Calculated properties

## InB2N2P in I-4m2
LDA results
formation energy: -0.21 eV per atom

## RuPdAs in F-43m
r²SCAN results
lowest ω_opt(Γ) (< 0 if imaginary): 206.7 cm^-1

## CrB-type NbB in Cmcm, biaxially strained by -1.6% in the (001) plane
SevenNet-0 (machine-learned potential) results
remark: without LO-TO splitting
ω_max(Γ): 599 cm^-1

## V2TiReS8 in Pmm2
HSE06+D3(BJ) results
calculated bandgap energy: 0.00 eV

## ordered Ge0.75Si0.25O2 in Pmmm
r²SCAN results
calculated minimum direct energy gap: 3.087 eV

## Mo2IrRh in P4/mmm
GGA-PBEsol results
volume per atom: 14.4 Å^3/atom

## zincblende MgSe, +3% biaxial (110) strain at constant perpendicular cell length
HSE06+BSE results
BSE refractive index at 589 nm: 2.491
experiment: unstrained MgSe (phase not stated): refractive index 2.44 (at 589 nm)

## InGa2NAs2 in Imm2, +3.38% shear, axes [100] and [001]
HSE results
energy relative to the unstrained structure: 4.050 meV/atom
shear stress τ: 1.919 GPa

## Sn2SSe3 in P-1
r²SCAN+rVV10 results
remark: without LO-TO splitting
ω_max(Γ): 297 cm^-1

## Ba2LaFeO6 in Fm-3m
evGW0@r²SCAN results
remark: not the ground state
calculated bandgap energy: 2.61 eV

## Bi2O2Se in I4/mmm, +1.5% shear, axes [001] and [110]
HSE results
calculated minimum direct energy gap: 2.186 eV
energy relative to the unstrained structure: 0.141 meV/atom
shear stress τ: 0.173 GPa

## TaSbV2O10 in Amm2
PET-OMat-S (machine-learned potential) results
volume per atom: 15.9 Å^3/atom

## SrCd2Si2 in I4/mmm
GGA-PBEsol results
electron-phonon resistivity at 300 K: 31.8 μΩ·cm

## AgCu2Ga in P4/mmm
LDA results
remark: doubtful: differences from other cells or methods may come from unequal k-meshes, smearings or other settings
lowest ω_opt(Γ) (< 0 if imaginary): 97.30 cm^-1

## NbFePtPd in I-4m2
PBEsol+SOC results
density of electronic states g(E) within roughly 0.2 eV on either side of the Fermi level: 1.129 states/eV per atom
highest spin moment of any atom: 2.227 μ_B
maximum absolute site-resolved orbital moment m_orb: 0.086 μ_B

## Pd7PtB4 in Cm
GGA-PBEsol results
B0: 205 GPa

## Pd5SnSe2 in I4/mmm, +3% biaxial strain in the (001) plane, other dimensions held
r²SCAN+D3(BJ)-ATM results
remark: doubtful
energy relative to the unstrained structure: 12.10 meV/atom

## Ti2ZnGe3 in Amm2, -2% biaxial strain in the (100) plane
HSE12s results
calculated bandgap energy: 0.00 eV

## CoPSe in P213
GGA-PBEsol results
formation energy: -0.55 eV per atom

## SrMg2Ti2O7 in Imm2, -3% strain along [100], no Poisson relaxation
r²SCAN results
lowest ω_opt(Γ) (< 0 if imaginary): 112.3 cm^-1
direction-averaged optical dielectric constant: 4.596
orientationally averaged refractive index in the long-wavelength limit: 2.144

## WTi2Ru5 in Fmm2
PET-OMAD-S (machine-learned potential) results
volume per atom: 14.1 Å^3/atom

## Co2AgAl2 in C2/m
HSEsol results
density of electronic states g(E) within roughly 0.4 eV on either side of the Fermi level: 0.215 states/eV per atom
spin polarisation near the Fermi level: 12.06 %
highest spin moment of any atom: 1.925 μ_B

## SrAg2GaGe in I4mm
SevenNet-0 (machine-learned potential) results
volume per atom: 22.3 Å^3/atom

## TiGeSi2O8 in Immm, biaxially strained by +1.6% in the (001) plane
GGA-PBEsol results
volume per atom: 9.1 Å^3/atom